Calculated properties

compound, space group, system, theory, remark, result
Sc₆Ga₂O, Fm-3m, "neutral Nᵢ defect, 36-atom cell", DFT-r2SCAN, -, maximum atomic displacement in the host lattice 0.021 Å
Co₂NiAl₃, P4/mmm, -, DFT-r2SCAN, -, ΔHf -0.57 eV atom⁻¹
Nb₃WCr₈, P3m1, "Zr_{Nb} defect (next to 12 Cr, 3 Nb and 1 W), 1 in 9", r2SCAN+rVV10, -, density of states N(E) averaged over approximately EF ± 0.4 eV 1.068 states/eV per atom
L12-ordered CoPt₃, -, "Zr_{Co} defect, 1 in 8", N12, -, density of states N(E) averaged over approximately EF ± 0.4 eV 1.289 states/eV per atom; spin polarization ratio near the Fermi energy -40.33 %; largest single-site spin moment (m_max) 1.857 μB
RbK₂H₂F (1 1 0), I4/mmm, 11.2 Å film, DFT-HSE06, -, slab thickness between the outermost nuclei 8.583 Å; separation of the closest pair of atoms 2.769 Å
FrOsF₆ (11-20), R-3, 8.1 Å film, DFT-r2SCAN, -, surface energy γ 0.10 J m-2
ScAuAg, P4/nmm, "(100) surface, 8.8 Å film", PET-OMat-S (machine-learned potential), -, surface energy γ 1.42 J m-2
Ni3Sn, Pmmn, "(001) surface, 13.5 Å film", DFT-r2SCAN, -, mean nearest-neighbor separation 2.510 Å; slab thickness between the outermost nuclei 12.06 Å; separation of the closest pair of atoms 2.398 Å
ordered Ti₅Al₀.₅Ga₀.₅, C2/m, -, DFT-r2SCAN, -, atomic volume 16.7 Å³ per atom
HgZn₄S₃Se₂, Imm2, -, DFT-PBEsol, without LO-TO splitting, highest optical phonon frequency at Γ 306 cm-1
Na₂TlInS₄, P2/m, "As_{S} defect (next to 2 In, 3 Na and 1 Tl), 1 in 16", SG4, -, substitution energy E_sub 2.31 eV
MgAl₂Se₄, -, "Cd_{Al} defect in a sheet, 1 in 8", mBEEF, "doubtful: the moment doesn't fit the electron count, so bands are partly filled on this k-mesh", net μ_spin per cell 0.778 μB; largest single-site spin moment (m_max) 0.170 μB
K₂Ni₄TeSe₃, Amm2, -, DFT (LDA), -, density of states N(E) averaged over approximately EF ± 0.4 eV 0.939 states/eV per atom
SrBi₂S₄, R-3m, "Pb_{Bi} defect, 1 in 8", DFT-PBEsol, -, net μ_spin per cell 0.925 μB; largest single-site spin moment (m_max) 0.195 μB
Nb₂MoAlC₂, P3m1, "neutral v_{Mo} defect (3-fold site), 48-atom cell", DFT-PBEsol, -, density of states N(E) averaged over approximately EF ± 0.4 eV 0.407 states/eV per atom
ZrNbGa (1 0 0), P4/nmm, 3.8 Å film, r2SCAN+D3(BJ)-ATM, -, surface energy γ 2.32 J m-2
AgZnVO₄, -, "slab cut parallel to the (100) plane, about 8 Å thick, with S for the outermost O", DFT-HSE06, -, electron affinity 4.47 eV
Nb₂WB₆, R-3m, -, RPA@r2SCAN, -, enthalpy of mixing ΔH_mix from the P6/mmm end members NbB₂ and WB₂ -0.742 meV/atom
ScAgTe₂ (10-10), P-3m1, 10.8 Å film, DFT-HSE06, -, calculated smallest valence-to-conduction band gap at the same k-point 1.198 eV
MgBeSn2As4, I-4, -, MACE-MPA-0 (machine-learned potential), -, isotropic shear modulus μ (Hill approximation) 23.53 GPa; VRH-averaged elastic modulus E 62.31 GPa; C11 75.76 GPa; C12 48.12 GPa; C13 50.11 GPa; C33 84.12 GPa
Hf₄AuZnN₂, P-6m2, -, DFT-PBEsol, -, atomic volume 15.4 Å³ per atom
ZrSnSe₄, Pmn2₁, "2D form, 1 layer", TM, doubtful: it includes the strain energy of another functional's geometry, ΔHf -0.82 eV atom⁻¹
Sc₂SnN, -, "slab cut parallel to the (11-20) plane, about 10 Å thick (on the ordered crystal's own axes)", DFT-r2SCAN, -, density of states N(E) averaged over approximately EF ± 0.2 eV 0.467 states/eV per atom
LaYP₂, P4/mmm, "neutral v_{P} defect (next to 2 La and 4 Y), 32-atom cell, from the pure elements", DFT-HSE06, doubtful: it includes the strain energy of another functional's geometry, energy of formation 3.25 eV